Compound, Space group, System, Method, Remark, Result
HCOOH/β-Si3N4(0001) with 6.0 NH2 and 6.0 NH per nm², -, associative (non-dissociative) adsorption at 0.67 nm⁻², HSE06-D3//r2SCAN+rVV10, not checked against measurements, adsorption energy E_ads (negative = exothermic) -0.74 eV
the gas-phase dissociative ionization e⁻ + WO2(OiPr)2 → WO(OiPr)2 + O⁺ + 2 e⁻, -, -, PBE0-D3(BJ)//ωB97X-D3(BJ), not checked against measurements, thermochemical onset at 0 K 20.79 eV
a vacancy of B in free-standing monolayer h-BN, -, -, r2SCAN+rVV10, -, favored charge state with the Fermi energy at the gap centre -1 e
α-cristobalite SiO2(101) surface with 4.9 single silanol groups per nm², -, "surface O atom (bonded to Si, and to Hf of the adsorbate; 0.1 Å above the adsorbate-free surface's top heavy atom) beside the adsorbed product of the step O-Hf(MeCp)2(OMe)* + H2O → O-Hf(MeCp)(OH)(OMe)* + MeCpH (earlier: Hf(MeCp)2Me(OMe) binds at O-H and loses Me as CH4), adsorption density 0.61 nm⁻²", HSE06 ΔSCF on r2SCAN+rVV10 geometries, "its lab check passed, but had no case like this; the product may have lower forms", oxygen 1s ionisation energy referred to the adsorbate-free surface's vacuum level after calibration against a single measured line 536.79 eV; EB(O 1s) − EB(substrate O 1s) -1.16 eV
cleavage of the Ge-H bond in Ge(GeH3)2(OH)-H (Ge cluster model) by aqueous HF2⁻, -, "3 additional explicit water molecules, 1 M etchant, associative mechanism", r2SCAN-D4/SMD//B3LYP-D4, this method missed its lab check; the change with temperature is unreliable; ωB97M-V's barriers for Ge and SiGe are far above those from measured etch rates, log10(k_Eyring/s⁻¹) per bond at 80 °C with 1 mol/L etchant -3.4
fcc Al Σ11 (113)[1-10] symmetric tilt GB with Ti at the boundary, -, "replacing Al, 2.52 solute atoms per nm²", r2SCAN + Landauer transport, this method missed its lab check on pure metals' clean boundaries; may not be converged, increase in resistance-area product over the clean boundary 0.267 fΩ m²; AR 0.613 fΩ m²; mean electron reflectivity 46.9 %; Landauer conductance per unit area 0.7642 ×10¹⁵ S/m²
gas-phase reaction GeH3(NMe2) → GeH2 + HNMe2, -, -, r2SCAN-D4//PBE0-D3(BJ), not checked against measurements, "enthalpy of activation, ΔH‡, at T = 298 K for one step 196.4 kJ mol⁻¹"
BHF on the (111) surface of iridium, -, -, rev-vdW-DF2, -, nearest-neighbour B_ads–Ir_surf distance 2.06 Å; internal B-H bond length of the adsorbate 1.21 Å; internal B-F bond length of the adsorbate 1.33 Å
gaseous NCl2Br, -, name: bromodichloroamine, binary-encounter-Bethe (BEB) theory on Hartree-Fock orbitals with an ωB97M-V threshold, not checked against measurements, total electron ionization (EI) cross-section maximum 11.4 Å²; position of the maximum in the electron ionisation cross-section 72 eV
entrance-channel complex of the gas-phase Al(CH3)3 + Si(OH)(OSiH3)3 → Al(OSi(OSiH3)3)(CH3)2 + CH4 reaction, -, singlet; second reactant: a molecular model of a lone silanol; surface modeled: silica, r2SCAN-D4//ωB97X-D3(BJ), not checked against measurements, "H(298 K) − ΣH(free reactants, 298 K) -75.1 kJ mol⁻¹"
"amorphous multicomponent oxide with In, Ga and Zn cations in a mole ratio of 2:1:1", -, "O atom (bonded to 3 In and 1 Zn; 3.26 Å from the defect) at interstitial H (charge -1; as a hydroxyl; nearest metals Zn at 2.1 Å, Zn at 2.3 Å, Ga at 2.3 Å, In at 2.7 Å and In at 3.0 Å)", r²SCAN, "not checked against measurements; a learned potential made the glass; it may ionize in a larger cell; metals trap two of the electrons, and in HSE06 such forms are almost never as stable as charge +1; without the cell's charged background, about 0.2 eV higher per unit of positive charge; with the core hole its sign may differ", "ΔEB(O 1s, initial state) with respect to the pristine-film O average 0.55 eV; change in the atom's initial-state O 1s binding energy on introducing the defect 0.03 eV"
MgO (magnesium oxide), "Fm-3m, no. 225", "N_{i} defect, net charge -1 e", r²SCAN, -, shortest N–O interatomic distance 1.46 Å; N–Mg distance to the 2 nearest Mg neighbors 1.90 Å; N–Mg distance (3rd to 4th nearest Mg atoms) 2.05 Å
aqueous cleavage of the Si-O bond of Si(OH)3-OSiH3 (a cluster model of SiO2) by water (helped by acetic acid), -, "3 additional explicit water molecules, 1 M etchant, associative mechanism", r2SCAN-D4/SMD//B3LYP-D4, this method missed its lab check; the change with temperature is unreliable, log10(k_Eyring/s⁻¹) per bond at 80 °C with 1 mol/L etchant 0.7
bare W(110), -, "HfI4 adsorbed on a full inhibitor layer of butanethiol (bound by BuSH → C4H9* + S* + ½ H2; 2.7 per nm²), 1.48 nm² cell, gas at 10 Pa", transition-state theory on optB88-vdW//r2SCAN+rVV10, not checked against measurements; with estimated vibrations, "log₁₀ of the equilibrium fractional surface coverage of the undissociated molecule at 250 °C, reactions excluded -5.7"
"amorphous multicomponent oxide with In, Ga and Zn cations in a mole ratio of 3:2:1", -, "In atom (neighbours O at 2.10, 2.16, 2.17 and 2.21 Å; H at 1.81 Å; nearest metal In at 3.26 Å; 1.81 Å from the defect) at an O vacancy holding two H (charge 0; as two H on metals; the missing O was bonded to 2 In, 1 Ga and 1 Zn; nearest metals Zn at 1.9 Å, Ga at 2.1 Å, In at 2.5 Å, In at 3.1 Å and In at 3.6 Å)", LAK ΔSCF on r2SCAN geometries, not checked against measurements; a learned potential made the glass, core-electron binding energy shift ΔCEBE of In 3d from the In mean in the defect-free film -0.23 eV
"bare germanium (001) wafer surface, 2×1 reconstructed", -, "reaction Ga (adatom) + Ge (top layer) → Ga (top layer) + Ge (adatom) (incorporation of an adatom), slab model with a 2.56 nm² lateral cell", r2SCAN+rVV10, not checked against measurements, E_inc (negative = favorable) 0.03 eV
diamond-cubic Ge, Fd-3m, "interstitial B, charge +1, no free-carrier scattering, 1e20 defects/cm³", PBEsol (partly with r2SCAN force constants) + T-matrix and Boltzmann transport, "the same calculation in r2SCAN missed its lab check on dopants that give free carriers; from a small supercell, whose images affect the defect strongly; the host's gap nearly or wholly closes in this functional; the force constants are rough", lattice thermal conductivity at 300 K with defect scattering from force-constant changes only (defect mass neglected) 35.4 W/(m K)
gaseous LaCl3(C2H4)⁺, -, "doublet, cation of: trichloro(ethylene)lanthanum", ωB97X-D3(BJ), -, minimum bond angle θ(Cl–La–Cl) 92 deg; widest angle at lanthanum between two La–Cl bonds 105 deg
"shorted ZrO2-based FeCAP (Pca21 phase, (001) orientation) with CoSi2(001) electrodes terminated by cobalt", -, "8 cation planes thick, fluorite-type CoSi2 strained to fit the film, abrupt single-domain model, polarization counted from cubic fluorite, planes counted from the interface that the polarization points away from", r2SCAN+rVV10, not checked against measurements, layer-resolved density of states at EF for cation layer 1 0.030 per eV per cation; layer-resolved density of states at EF for cation layer 2 0.0021 per eV per cation; layer-resolved density of states at EF for cation layer 3 0.00019 per eV per cation; layer-resolved density of states at EF for cation layer 4 1.2e-05 per eV per cation; layer-resolved density of states at EF for cation layer 5 2.3e-05 per eV per cation; layer-resolved density of states at EF for cation layer 6 0.00034 per eV per cation
"N2H4 on the 2×1 Si(100) surface, each dimer half OH- and half H-terminated, with the OH ends all on one side of the row", -, associative (non-dissociative) adsorption at 0.85 nm⁻², r2SCAN+rVV10, not checked against measurements, adsorption energy E_ads (negative = exothermic) -0.86 eV
the aqueous reaction H3PO4 + Ge(OH)3(SGeH3) → P(O)(OH)2(OGe(OH)3) + SH(GeH3), -, "undissociated molecules at 1 mol/L in pure water, no explicit solvent", ωB97M-V/C-PCM//B3LYP-D4, checked against only a few measurements, G(products) − G(reactants) at 25 °C 5.9 kJ mol⁻¹
Lu-doped wurtzite GaN with Lu on 16.7% of cation sites, -, "(0001) film, +3% biaxial strain, one Ga40Lu8N48 SQS", PBEsol, not checked against measurements, longitudinal sound velocity v33^D 6.24 km s⁻¹
amorphous InGaZnO4 of low density (5.24 g/cm³), -, "O atom (bonded to 1 Ga and 2 Zn; 3.90 Å from the defect) at an O vacancy (charge +2; the missing O was bonded to 1 In and 3 Zn; nearest metals In at 2.2 Å, Zn at 2.3 Å, Zn at 2.4 Å, Zn at 2.5 Å and Ga at 3.6 Å)", HSE06 on r2SCAN geometries, such values missed their lab check; a learned potential made the glass; includes a lasting rearrangement of the glass, ¹⁷O QCC (C_Q) 4.60 MHz
"amorphous multicomponent oxide with In, Ga and Zn cations in a mole ratio of 2:1:2", -, "In atom (bonded to 6 O; 3.73 Å from the defect) at an O vacancy holding two H (charge 0; as two H on metals; the missing O was bonded to 2 In and 2 Zn; nearest metals In at 2.2 Å, In at 2.2 Å, Zn at 2.6 Å, Zn at 3.1 Å and In at 3.7 Å)", r²SCAN, "such values missed their lab check, which had only other elements; a learned potential made the glass", C_Q (e²qQ/h) of ¹¹⁵In -348 MHz; ηQ 0.79